First-principles data

According to r2SCAN, tetragonal Zr₅Co₂Bi (#140) has a magnitude of m_s(Co) with SOC of 0.39 μB. According to r2SCAN, monoclinic Ca₃CuIrO₆ (#15) has a magnitude of m_s(Cu) with SOC of 0.60 μB. At the r²SCAN+U+rVV10 level, TlFe2Cl8 (C2/m) shows a magnitude of m_s(Tl) with SOC of 0.21 μB and a magnitude of m_s(Fe) with SOC of 3.82 μB. According to r²SCAN+U, monoclinic Zn₂FeTa₂O₈ (#15) has a magnitude of m_s(Fe) with SOC of 3.44 μB.